Simulation summary

Q: What does r2SCAN give for orthorhombic bismuth orthoniobate (space group C222$_1$, #20)?
A: The B$_0$ is 26 GPa.

Task: estimate the r²SCAN+U result for La2CuCrO6 (space group P-1).
Answer: B$_0$ 156 GPa